InAlNi (F-43m) by HSE06 => computed energy band gap 0.00 eV
AgCsAsCl₆ (C2), uniaxial [001] strain of +1% by r2SCAN (remark: without LO-TO splitting) => top zone-centre optical mode 300 1/cm